Calculated properties

2H-SiC (P63mc), started as wurtzite by GFN1-xTB (tight binding) -> energy relative to the R3m structure 28.69 meV/atom
cubic LiNbO$_{3}$ by TPSS (remark: doubtful: it includes the strain energy of another functional's geometry) -> energy relative to the R3m structure 76.09 meV/atom